At the PBEsol level, TbYNi4 (F-43m) (-2% biaxial strain in the (001) plane) shows a magnetic moment of 1.01 μB/atom.

According to r2SCAN, Sc2AlN3 (#71) (-3% biaxial strain in the (001) plane) has a lowest optical phonon at the zone centre (negative if imaginary) of 228.1 cm⁻¹.

According to SevenNet-l3i5 (machine-learned potential), tetragonal perovskite strontium hafnium oxide has a volume of 13.9 Å³/atom.

At the LAK level, SrPbHfTiO6 (I-4) (+2% biaxial strain in the (100) plane) shows a computed smallest direct gap of 3.294 eV.

At the PBEsol level, InGaTe2 (#166) shows a resistivity times mean free path, ρλ (in the basal plane) of 11.78 10⁻¹⁶ Ω m² and a resistivity times mean free path, ρλ (along c) of 12.72 10⁻¹⁶ Ω m².

At the PBE level, Ga6AsN5 (#157) (+1.6% biaxial strain in the (0001) plane) shows a strain normal to the (0001) plane of -0.720 %.

At the PBE level, Si2N2O (disilicon dinitride oxide) (#36) (remark: without LO-TO splitting) shows a highest zone-center phonon of 1041 cm-1.

At the PET-OMAD-S (machine-learned potential) level, W3MoO12 (#25) shows a lowest optical phonon at the zone centre (negative if imaginary) of -134.2 cm⁻¹.

According to LDA, PbCr2GeO6 (#99) (remark: doubtful: it includes the strain energy of another functional's geometry) has a formation energy of -1.73 eV/atom.

At the vdW-DF-cx level, CsRbCl2 (#164) (+2% biaxial strain in the (0001) plane) shows a computed smallest direct gap of 5.087 eV.

At the PBE level, MgCuPI (#123) shows a density of states within about 0.2 eV of the Fermi level of 0.616 states/eV per atom.

At the rigid-ion Morse (force field) level, Sr2TiSnO6 (#123) shows a volume of 12.8 Å³/atom.

Experiment gives unstrained Li2SiO3 (Cmc21) a static permittivity of 6.7 (1 kHz to 10 MHz). At the LDA level, Li2SiO3 (dilithium metasilicate) (#36) (-1.6% biaxial strain in the (100) plane) shows a static dielectric constant of 6.0.

According to MACE-MPA-0 (machine-learned potential), Fe3CoNi8 (#10) (+3% biaxial strain in the (010) plane) has an energy relative to the unstrained cell of 14.80 meV/atom and a mean in-plane stress, positive in tension of 6.534 GPa.

According to GFN1-xTB (tight binding), B3N2P (#44) (-1.6% uniaxial strain along [100]) has a volume of 7.7 Å³/atom.

As measured, unstrained AgInSe2 (chalcopyrite, I-42d) has a band gap of 1.24 eV. At the LDA level, CuAu-ordered silver indium diselenide (+3% biaxial strain in the (110) plane, other dimensions held) shows a computed band gap of 0.00 eV.